First-principles data

formula, system, method, remark, "log10 of the rate constant of crossing the barrier in s⁻¹ (from the adsorbed state, 100 °C)", "log10 of the rate constant of crossing the barrier in s⁻¹ (from the adsorbed state, 200 °C)", "log10 of the rate constant of crossing the barrier in s⁻¹ (from the adsorbed state, 300 °C)", "log10 of the rate constant of crossing the barrier in s⁻¹ (from the adsorbed state, 400 °C)"
α-cristobalite SiO2(101) with 4.9 single silanols per nm², "reaction Zr-O-H* + ZrCl4 → Zr-O-ZrCl3* + HCl (next cycle's ligand exchange; following O-H* + ZrCl4 → O-ZrCl3* + HCl and then O-ZrCl3* + H2O → O-ZrCl2(OH)* + HCl and then O-ZrCl2(OH)* + H2O → O-ZrCl(OH)2* + HCl and then O-ZrCl(OH)2* + H2O → O-Zr(OH)3* + HCl; the grafted Zr is bonded to one O and one OH of the surface), 1.63 nm² cell", transition-state theory on r2SCAN+rVV10, this method missed its lab check on barriers; a lower path may exist; the products lie above the transition state, -1.7, 1.4, 3.4, 4.8